orthorhombic Cs2BiSb2 (Fmmm) was studied in r2SCANh, where its ΔH_f equals -0.49 eV/atom.

Within r2SCAN+rVV10, monoclinic Nb3WMo (C2/m) is found to have a ΔH_f of -0.08 eV/atom.